{"compound": "amorphous Ga-Zn-O with Ga:Zn = 2:1", "system": "O atom (bonded to 2 Ga and 1 Zn; 3.06 Å from the defect) at interstitial H (charge -1; as H on metal; nearest metals Zn at 1.7 Å, Ga at 1.7 Å, Ga at 2.8 Å, Ga at 3.0 Å and Ga at 3.4 Å)", "method": "r²SCAN", "remark": "such values missed their lab check; a learned potential made the glass; usually not the lowest form at this charge", "quadrupole coupling C_Q of ¹⁷O [MHz]": 4.69, "field-gradient asymmetry η": 0.21}
{"compound": "bare θ-TaN(0001), ending in Ta", "system": "surface Ta atom (bonded to H and 3 N, and to C and Si of the adsorbate; 0.1 Å above the adsorbate-free surface's top heavy atom) beside reacted SiMe3(NMe2) (split into C4H12NSi (on Ta), CH2 (on Ta) and H (on Ta)), coverage 1.12 per nm²", "method": "r2SCAN ΔSCF on r2SCAN+rVV10 geometries", "remark": "its lab check passed, but had no case like this; the surface is metastable, as it has a lower form; other products may be lower", "core-level Ta 4f7/2 binding-energy shift (relative to the substrate's own line) [eV]": -0.82, "initial-state part of the Ta 4f7/2 shift (relative to the substrate's own line) [eV]": -0.42, "final-state (screening) part of the Ta 4f7/2 shift (relative to the substrate's own line) [eV]": -0.40}
{"compound": "amorphous In-Zn-O with In:Zn = 1:2", "system": "O atom (of a hydroxyl; neighbours In at 2.18 Å (which has 6 O), In at 2.19 Å (6 O); H at 0.967 Å; 0.97 Å from the defect) at an O vacancy holding two H (charge +2; as one H on metal and a hydroxyl; the missing O was bonded to 2 In and 2 Zn; nearest metals Zn at 1.9 Å, In at 2.4 Å, Zn at 2.7 Å, In at 2.7 Å and Zn at 3.1 Å)", "method": "r²SCAN", "remark": "not checked against measurements; a learned potential made the glass; without the cell's charged background, about 0.2 eV higher per unit of positive charge; with the core hole its sign may differ", "initial-state O 1s binding-energy shift (relative to its element's mean in the defect-free film) [eV]": 0.75, "initial-state O 1s binding-energy shift (relative to the same atom without the defect) [eV]": 1.29}
{"compound": "aluminum nitride", "system": "Ti–Zr complex (Ti_Al–Zr_Al), charge +1, spin 1/2, about Cs symmetry, nucleus: Al with 4 N at 1.87 to 1.90 Å, 3.16 Å from the atom with the most spin, mean of 2 alike", "method": "HSE06", "remark": "the isotropic part lacks core polarization", "isotropic ²⁷Al hyperfine coupling a [MHz]": 9.66, "axial ²⁷Al hyperfine coupling b (A∥ = a + 2b) [MHz]": 0.87}